Formula	Symmetry	Functional	Remark	net magnetization [μB/atom]
RbTa2Se4	P-6m2	DFT (PBE)	-	0.00
BaMg2Cu3	Cmmm	DFT (r2SCAN)	-	0.00
GeOF2	Cmcm	r2SCAN+rVV10	-	0.00
Lu3O3SCl	R-3m	r2SCAN+rVV10	-	0.00
Pt4AgGe	P-1	r2SCAN+rVV10	-	0.00
Zr2Au	I4/mmm	DFT (r2SCAN)	-	0.00
Tl2Pt2O7	Fd-3m	r2SCAN+rVV10	-	0.00
NaZrAsCl	P4/mmm	r2SCAN+rVV10	-	0.00
Ti3Nb7Ge6	P-62m	DFT (r2SCAN)	the magnetic order is undecided	0.14
LaMgAlS4	Ama2	DFT (r2SCAN)	-	0.00
Ca2PtGe	Amm2	DFT (r2SCAN)	-	0.00
LiTa3N4	Pm-3m	DFT (r2SCAN)	-	0.00
Gd5Ru2P5	I4/mmm	DFT (r2SCAN)	the magnetic order is undecided	3.00
Pd8H	F-43m	DFT (r2SCAN)	-	0.25
KCuSc2S4	P2_1/m	DFT (r2SCAN)	-	0.00
CsAc2Te3	P-3m1	DFT (r2SCAN)	-	0.00
Zr2AlGe	Amm2	DFT-LDA	-	0.00
half-Heusler YbPdBi	-	r2SCAN+rVV10	the magnetic order is undecided	0.15
Cs2TeSe3	Pnma	r2SCAN+rVV10	-	0.00
HoInCl6	R-3	r2SCAN+rVV10	4f moments left out	0.00
Ca2SmRh2	C2/m	DFT (PBEsol)	4f moments left out	0.00
CaRu2GeN	Cmcm	DFT (r2SCAN)	-	0.00
Pt2Si	Fm-3m	DFT (PBE)	-	0.00
uranium tetraaluminide	Imma	DFT (r2SCAN)	-	0.00